r2SCAN meta-GGA gives a neutral O vacancy in FeTa2O6 (P42/mnm) (O-rich) an E_f of 6.3 eV. a calculation of effective masses (r²SCAN on HSE06's structure, without spin-orbit coupling) predicts that rock-salt baria (Fm-3m) has a splitting between the top two valence bands at the VBM of 0.24 eV. G₀W₀@r²SCAN gives dolomite-type SrSn(BO3)2 (R-3) a computed fundamental band gap from G₀W₀ of 7.01 eV. DD-r²SCANH with spin-orbit coupling gives Cd3O2S (Cc) a minimum direct energy gap less the fundamental gap with the dielectric-dependent hybrid DD-r²SCANH of 0.00 eV.